First-principles data

Q: What does HSE12s+SOC give for Zr2AuZn (space group Pmm2)?
A: The calculated E_g is 0.00 eV.

Q: What does PBEsol give for Cs4NaLi3Se4 (space group I-42m)?
A: The calculated E_g is 2.42 eV.

Task: estimate the HSE06 result for tetragonal AgCuHgS4Sn (space group I-4, tetragonal) (+1.5% biaxial strain in the (100) plane, other dimensions held).
Answer: calculated E_g 0.78 eV

Task: estimate the DSH result for CaTi2O5 (space group Pmmn).
Answer: calculated E_g 6.46 eV

Q: What does r2SCAN give for trigonal ordered Sr0.5Ca0.5AuGa (space group P-3m1, trigonal) (-0.75% uniaxial strain along [1-100])?
A: The calculated E_g is 0.00 eV.

Task: estimate the r2SCAN result for orthorhombic CsAuZnSe2 (cesium gold zinc selenide) (space group Cmme, orthorhombic) (+3.38% shear strain between [001] and [100]).
Answer: calculated E_g 2.23 eV

Q: What does evGW0@r2SCAN give for orthorhombic CdP2 (cadmium phosphide) (space group Pna21, orthorhombic) (-0.5% uniaxial strain along [010])?
A: The calculated E_g is 2.19 eV.
Measurements on unstrained CdP2 (phase not stated) find a band gap of 2.02 eV.

Task: estimate the PBEsol result for monoclinic V-Ga compound V2Ga3 (space group C2/m, monoclinic).
Answer: calculated E_g 0.00 eV

Task: estimate the HSE06 result for rhombohedral ordered Mg0.25Cd0.75S0.5Se0.5 (space group R3m, rhombohedral).
Answer: calculated E_g 1.83 eV

Q: What does HISS give for trigonal Bi3Ga5InP3 (space group P3m1, trigonal)?
A: The calculated E_g is 0.00 eV.

Task: estimate the HSE06 result for hexagonal NaLuO2 (sodium lutetium oxide) (space group P63/mmc, hexagonal) (+2% uniaxial strain along [1-100], other dimensions held).
Answer: calculated E_g 5.10 eV

Task: estimate the HSE06 result for cubic Pt3Si (platinum silicide) (space group Pm-3m, cubic).
Answer: calculated E_g 0.00 eV

Task: estimate the PBEsol+SOC result for cubic Zn2PbO4 (zinc lead oxide) (space group Fd-3m, cubic).
Answer: calculated E_g 0.00 eV

Task: estimate the rSCAN result for SrPb5Te6 (space group C2/m) (at 1.5 GPa).
Answer: calculated E_g 1.34 eV

Q: What does HSE06 give for PbTa2O6 (space group C2/m)?
A: The calculated E_g is 4.27 eV.

Q: What does HSE06 give for tetragonal ordered ZnS0.5Se0.5 (space group P-4m2, tetragonal) (+2.4% biaxial strain in the (001) plane)?
A: The calculated E_g is 2.69 eV.